Simulation summary

r2SCAN predicts that substitutional vanadium on the Mg site in layered hexagonal MgMoN2 (on 1 of 8 sublattice sites) has an energy of substitution of 1.25 eV. r2SCAN gives substitutional Al on the Sn site (site 1 of 4) in Ba2Ga3Sn5 (space group C222, #21) (on 1 of 15 sublattice sites) a near-Fermi-level density of states (DOS, window half-width ≈ 0.4 eV) of 0.393 states/eV per atom. HSE06 gives substitutional Cu on the Mg site in Sr4Mg3 (space group Cmmm, #65) (on 1 of 12 sublattice sites) an energy of substitution of 0.63 eV. HSE06 gives SrCaMg8Ge6 (space group I4/mmm, #139) a near-Fermi-level density of states (DOS, window half-width ≈ 0.4 eV) of 0.123 states/eV per atom.